- α-Al$_{2}$O$_{3}$ in R$\bar{3}$c, Hf dopant on an Al site adjacent to an Y dopant on an Al site, charge 0, spin 1/2, about C3 symmetry: DD-PBE0 on HSE06 geometries combined contribution of all aluminum atoms to the net spin magnetisation 0.02 electrons, combined contribution of all hafnium atoms to the net spin magnetisation 0.54 electrons, combined contribution of all oxygen atoms to the net spin magnetisation 0.29 electrons, combined contribution of all yttrium atoms to the net spin magnetisation 0.15 electrons
- HfZrO$_{4}$ in Pc, C dopant on an O site adjacent to a Sr dopant on a Hf site, polar orthorhombic phase, Hf and Zr in alternate (001) planes, charge +1, spin 1/2, on the O site with 2 Hf and 2 Zr at a mean 2.19 Å, about C1 symmetry, nucleus: O with 1 Hf at 2.06 Å, 2 Zr at 2.11 to 2.26 Å and 1 Sr at 2.45 Å, 2.78 Å from the atom with the most spin: PBEsol on HSE06 geometries (remark: this charge is never the stable one; the sign means little, as η is near 1) eQV_zz/h at the ¹⁷O nucleus 1.40 MHz
- Ru substituting for Ti at the coincidence interface of C54 TiSi2(001) with Ti-terminated TiN(111), one solute atom per 1.38 nm², matched at 7:19 surface cells, rotated by 4.2°, TiN strained by -3.1% and -3.6%, with a the shortest axis and c the longest: RPBE (remark: not checked against measurements; an idealized interface, with no sites tried inside the TiN; the host has moments that may be an artifact; the interface was relaxed in a higher electronic state) lowest segregation energy, referenced to a substitutional site in bulk TiSi$_{2}$ (negative values favour segregation) -1.02 eV
- the reaction ZrCp2Cl2* + AlCl3* → ZrCp2Cl* + AlCl4* on Al-terminated D023-ZrAl3(110): r2SCAN+rVV10//rev-vdW-DF2 (remark: the same calculation in rev-vdW-DF2 missed its lab check; a lower minimum lies just before the saddle; only an estimate, as no saddle converged; further bonds break past the saddle) activation energy relative to the separately adsorbed reactants 0.44 eV
- β-Si3N4 in P63/m, interstitial Rh, charge +1, spin 1, about S6 symmetry, nucleus: Si with 4 N at 1.72 to 1.76 Å, 3.47 Å from the atom with the most spin, mean of 6 alike: HSE06 hybrid DFT spin density integrated over the atom's Voronoi cell 0.002 electrons, d-orbital spin population in the atom's PAW sphere 0.001 electrons
- (Y, Ta) co-doped monoclinic HfO$_{2}$ (P21/c) with 6.25% Y and 6.25% Ta on the cation sites, clamped to the polar phase's (001) plane at -2% biaxial strain, in its own lowest orientation, one quasi-random Hf28Y2Ta2O64 cell: HSE06 on r2SCAN+rVV10 geometries (remark: not checked against measurements) shift of the highest occupied level from its position in the polar Pca2_1 film, using anion alignment -0.08 eV, conduction band edge relative to that of the polar Pca21 film, with levels aligned at the anions -0.13 eV
- alpha-cristobalite SiO$_{2}$ (101) surface, single silanol coverage 4.9 /nm², reaction O-SiH2(NHtBu)* + O3 → O-SiH(NHtBu)(OOOH)* (oxidant's insertion; following O-H* + SiH2(NHtBu)2 → O-SiH2(NHtBu)* + tBuNH2; the grafted Si is bonded to one O of the surface), 1.63 nm² cell: HSE06-D3(BJ)//r2SCAN+rVV10 (remark: not checked against measurements; one determinant describes ozone poorly) E$_{a}$ (relative to the adsorbed state) 0.26 eV, energy of the transition state above the separated reactants 0.06 eV, reverse reaction barrier 3.80 eV, energetic span δE, max(E$_{j}$ − E$_{i}$) with state j after state i 0.26 eV
- w-AlN, interstitial Au atom, charge +1, no free-carrier scattering, 1e20 defects/cm³, averaged over directions: r2SCAN + T-matrix and Boltzmann transport (remark: this method missed its lab check on dopants that give free carriers; the defect's scattering is probably a little low; rough, as an atom is too loosely held to be harmonic) lattice thermal conductivity κ$_{L}$ at 300 K with the defect modeled as a massless force-constant perturbation 126 W/mK
- ZrF$_{4}$ (amorphous), reaction Zr(NMe2)* + 3 F* → Zr vacancy + ZrF3(NMe2)(g) at a top Zr atom (originally bonded to 6 F), 1.39 nm² cell: HSE06-D3(BJ)//r2SCAN+rVV10 (remark: not checked against measurements; one site of one small amorphous model) ΔE$_{des}$ of the etch product 3.14 eV
- Al8SbAs7 in F-43m, I on Sb's site, an ordered alloy: DD-RSH-CAM (remark: a less sure level; may be too deep; a charge may not be stable) (2+/+) double donor level above the valence band 1.40 eV, (2+/+) double donor level below the conduction band 0.38 eV, (+/0) donor level above the valence band 1.43 eV, (+/0) donor level below the conduction band 0.35 eV
- HfO2 in Pca21, Sr on Hf's site next to Ta on Hf's site, charge 0, spin 1/2, about C1 symmetry, nucleus: Hf with 7 O at 2.03 to 2.27 Å, 4.0 Å from the atom with the most spin: HSE06 hybrid DFT (remark: this charge is never the stable one; the electron may be partly the host's own) spin density integrated over the atom's Voronoi cell 0.008 electrons, PAW-sphere p spin population of the atom 0.002 electrons, d-orbital spin population in the atom's PAW sphere 0.004 electrons
- SiH$_{2}$I$_{2}$* dissociation to SiH$_{2}$I* and I* on the Co/Si-terminated CoSi(100) surface with 13.7 preadsorbed Si atoms per nm², 1.17 nm² cell: rev-vdW-DF2 length of the breaking I-Si bond in the transition state 2.77 Å, TS imaginary mode frequency with a frozen slab (absolute value) 38 cm⁻¹, transition-state net Bader charge of the adsorbate -0.23 e, ZPE correction to the forward barrier -0.04 eV